DFT results

Task: estimate the rev-vdW-DF2 result for the surface reaction AlHF_ads → AlF_ads + H_ads on single-crystal Rh(111).
Answer: aluminum-hydrogen distance in the activated complex (bond being broken) 2.40 Å, ν‡ (magnitude of the imaginary frequency, fixed slab) 312 cm^-1, net adsorbate charge at the transition state from Bader analysis 1.08 e and ΔZPE‡ (forward) -0.03 eV

Task: estimate the rev-vdW-DF2 result for the reaction AlH3(N(CH3)3)* → AlH2(N(CH3)3)* + H* on Al/Ni-terminated NiAl(110) precovered with 1.8 (Cp) per nm² (1.64 nm² cell).
Answer: aluminum-hydrogen distance in the activated complex (bond being broken) 2.43 Å, ν‡ (magnitude of the imaginary frequency, fixed slab) 388 cm^-1, net adsorbate charge at the transition state from Bader analysis 0.32 e and ΔZPE‡ (forward) -0.06 eV